DFT results

BLYP predicts that an atomically thin sheet of HfSiTe has a workfunction of 4.45 eV.
PBEsol predicts that an atomically thin sheet of NbSSe (remark: doubtful) has a workfunction of 5.68 eV.
RPBE predicts that an atomically thin sheet of C (remark: doubtful) has a workfunction of 4.17 eV.
SCAN gives an atomically thin sheet of Ta3Se4S2 (cell parameters taken from Pt3Se4S2) a workfunction of 5.36 eV.
revPBE gives an atomically thin sheet of WS2 a workfunction of 5.49 eV.
PBE predicts that an atomically thin sheet of Hf2Zr2Se4Te3S (-2% uniaxial strain along the shortest lattice vector) (remark: doubtful) has a workfunction of 4.93 eV.
PBEsol predicts that a sheet of SnIn2Se4 has a workfunction of 5.29 eV.
r2SCAN gives an atomically thin sheet of AgF2 a workfunction of 7.24 eV.